Computed values

Within r2SCAN meta-GGA, a (10-10) slab of AlOTi₂ in P6₃/mmc, #194 is found to have a γ_surf of 1.59 J/m^2.
A (001) slab of ReW₂ in C2/m, #12 was studied in r2SCAN meta-GGA, where its γ_surf equals 3.07 J/m^2.